Calculated properties

Bi on Ta's site in amorphous Ta50Si20N30, mean over sites by r2SCAN meta-GGA (remark: not checked against measurements; a learned potential made the glass; some hops differ from the host atom's; sites were chosen for an easy hop of the host's atom) -> binding energy to a neighbouring Ta vacancy (positive if they attract) 1.13 eV
Li on Ta's site in amorphous Ta40W35Si25, mean over sites by PBEsol on r2SCAN geometries (remark: not checked against measurements; a learned potential made the glass; only 2 sites gave a value; sites were chosen for an easy hop of the host's atom) -> binding energy to a neighbouring Ta vacancy (positive if they attract) 0.20 eV, barrier to hop into a neighbouring Ta vacancy 0.20 eV, activation energy of the vacancy hop relative to Ta's own (barrier difference less binding) -0.88 eV